First-principles data

Crystal, Space group, Case, Functional, Remark, Result
YRh6Si4, No. 187, "Pt replacing Rh (Pt_Rh) (4-fold site), 1-in-18 replacement", r2SCAN, -, lattice constant a 6.979 Å; lattice constant c 3.768 Å; mean distance from the doped site to its 4 nearest neighbours 2.492 Å; change in volume per atom 0.359 %
TiAuIn2, P4/mmm, "neutral Au vacancy, 32-atom cell", r2SCAN, -, mean outward shift of the defect site's first shell of neighbours -0.033 Å; largest shift of a host atom 0.078 Å
GdZnSn2, P4/nmm, -, PBEsol, -, volume 22.7 Å³ per atom
Rh4PtAl5, No. 123, "(110) slab, 4.2-Å-thick slab", WC, doubtful: it includes the strain energy of another functional's geometry, surface energy 2.16 J/m²
MgCd3Te4, No. 8, -, PBEsol, -, formation energy -0.49 eV per atom
K2AgSb, No. 63, "Zn replacing Ag (Zn_Ag), 1-in-8 replacement", r2SCAN, -, calculated widest gap near the Fermi level 1.306 eV; calculated gap between filled and empty levels 0.000 eV
Ni5Ga6, No. 71, -, SevenNet-0 (machine-learned potential), -, volume 13.0 Å³ per atom
Sc2CrH6, No. 225, "(111) slab, 7.5-Å-thick slab", r2SCAN+rVV10, doubtful: it includes the strain energy of another functional's geometry, surface energy 1.24 J/m²
InSnSb, No. 186, "Mg replacing In (Mg_In), doped with 25% magnesium", r2SCAN, -, density of states within about 0.4 eV of the Fermi level 0.338 states/eV per atom
Nb2VMoCr8, No. 115, -, TPSS, -, density of states within about 0.4 eV of the Fermi level 1.230 states/eV per atom
InNiO3, R3c, "Sn substituting for Ni, 1 in 8", PBEsol, doubtful, substitution energy -2.24 eV
δ-Pd2Al3, P-3m1, "Pb substituting for Al (11-fold site), 1 in 27", HSE06, -, density of states within about 0.4 eV of the Fermi level 0.207 states/eV per atom